{"compound": "Hf0.5Zr0.5O2(100) thin-film capacitor (tetragonal P42/nmc phase, Ru(0001) electrodes, short-circuited)", "system": "8 cation planes thick, ordered alloy, clamped to the polar phase's lattice, pseudocubic indices, fourfold axis in the plane along the polar phase's long axis, hcp Ru strained to fit the film, abrupt single-domain model", "method": "PBEsol with a finer k-mesh on r2SCAN+rVV10 geometries", "remark": "not checked against measurements; the electrode is strained by up to 5.9%", "E − E_polar for the same capacitor stack [meV per formula unit]": 76}
{"compound": "Hf0.5Zr0.5O2(100) thin-film capacitor (tetragonal P42/nmc polymorph) with Ta-terminated TaN(111) electrodes at zero bias (short circuit)", "system": "8 cation planes thick, ordered alloy, clamped to the polar phase's lattice, pseudocubic indices, fourfold axis in the plane along the polar phase's long axis, rock-salt TaN strained to fit the film, abrupt single-domain model", "method": "PBEsol on r2SCAN+rVV10 geometries", "remark": "not checked against measurements; some inner layers became distorted; an electrode reconstructed; an electrode reconstructed in the reference capacitor", "E − E_polar for the same capacitor stack [meV per formula unit]": 18}